DFT results

crystal  space group  system  theory  result
La2CuO4  Cmce  S substituting for O (6-fold site), 1 in 16  r2SCAN+D3(BJ)  density of states within about 0.4 eV of the Fermi level 0.134 states/eV per atom
SrRh2Sn2 (100) surface  P4/nmm  6.8 Å thick  r2SCAN+SOC  work function 3.75 eV
β-CaB2H8  P42/m  neutral calcium vacancy, 44-atom supercell, referenced to the pure elements  PBEsol  defect formation energy 8.60 eV
Ca2MgCu3Sn4  C222  -  rMS-RPBEl  density of states within about 0.4 eV of the Fermi level 0.350 states/eV per atom
Zr3IrRhAuZn3  P3  substitutional cadmium on the zinc site, 1 in every 9 substituted  r2SCAN  density of states within about 0.4 eV of the Fermi level 0.580 states/eV per atom
Cs2LiBiCl6  Fm-3m  substitutional lead on the bismuth site, 1 in every 4 substituted  SevenNet-0 (machine-learned potential)  substitution energy 0.19 eV
Cu2O3  Fdd2  -  HSE06  lattice constant a 9.547 Å; lattice constant b 11.67 Å; lattice constant c 3.587 Å; density 5.821 g/cm³; mean distance to the nearest neighbour 1.799 Å; shortest distance between two atoms 1.780 Å
Nb5GaSn2 (100) surface  C2/c  10.6 Å thick  r2SCAN  work function 4.31 eV